Formula; Case; Functional; Remark; Vertical trap level above E_V of GaN, charge state 0 → -1 [eV]; E(q = -1, geometry of q = 0) − E(q = -1, relaxed geometry) [eV]; Vertical trap level above E_V of GaN, charge state -1 → 0 [eV]; E(q = 0, geometry of q = -1) − E(q = 0, relaxed geometry) [eV]; ΔQ between the relaxed geometries of charge states 0 and -1 [amu^½ Å]
H_i near the HfO2/GaN(0001) interface; 2.4 Å into GaN from interface 2, N face (000-1) of GaN against HfO2, bonded to 1 N at charge +1 and to 3 Ga at charge -1; HSE06 hybrid DFT; "one site in one model; a metastable level; this method missed its lab check; includes rebonding"; 2.60; 1.13; 0.64; 0.83; 2.8